Calculated properties

Calculations on a random alloy of RhMg0.267Ga0.733 [Pm-3m] with DFT (r2SCAN) yield a mixing energy per atom (ΔE_mix) of -111.3 meV per atom, a regular-solution coefficient of the mixing energy of -1.138 eV per shared site, a mass density of 9.72 g/cm3 and a unit-cell volume increase over the Vegard value of -1.0 %.
Calculations on a random alloy of MnIr0.75Rh0.25 [P4/mmm] with DFT (r2SCAN) yield a mixing energy per atom (ΔE_mix) of 1.6 meV per atom, a regular-solution coefficient of the mixing energy of 0.017 eV per shared site, a net spin moment m_s of 0.00 Bohr magnetons per atom, a mass density of 13.77 g/cm3 and a unit-cell volume increase over the Vegard value of -1.2 %.
Calculations on a random alloy of SrCu0.5Pt1.5Sb2 [P4/nmm] with DFT (r2SCAN) (remark: The cell didn't keep the structure that is given, since the atoms of one kind of site moved 0.30 Å together, so its values are those of a distorted form) yield a mixing energy per atom (ΔE_mix) of -0.2 meV per atom, a regular-solution coefficient of the mixing energy of -0.003 eV per shared site, a mass density of 9.40 g/cm3 and a unit-cell volume increase over the Vegard value of 0.2 %.
Calculations on a random alloy of Pd0.746Ir0.254 [Fm-3m] with DFT (r2SCAN) yield a mixing energy per atom (ΔE_mix) of 93.2 meV per atom, a regular-solution coefficient of the mixing energy of 0.492 eV per shared site, a net spin moment m_s of 0.13 Bohr magnetons per atom, a mass density of 14.5 g/cm3 and a unit-cell volume increase over the Vegard value of -0.6 %.